{"formula": "Rb17CuC18O18N18", "sg": "C2", "xc": "r²SCAN", "self-trapping energy EST of a hole [eV]": 1.75, "hole polaron level depth (ε_pol − E_VBM) [eV]": 3.39}